Simulation summary

Nb on Hf's site next to interstitial N in monoclinic HfO2 (space group P21/c) (in its lowest form at each charge) was studied in DD-r²SCAN (remark: the pair may not be bound; not checked against measurements), where its trace of the relaxation volume tensor for q = +3, E_F at the VBM equals -0.4 Å^3 and its relaxation volume for q = +3, E_F at the CBM equals 3.4 Å^3.